compound, space group, method, index of refraction, optical birefringence
H2IBrO2, P1, "r2SCAN, of the electrons alone", 1.767, 0.506
Hf2BaRaO6, Fm-3m, "HSE06, of the electrons alone, at long wavelengths", 2.041, 0.000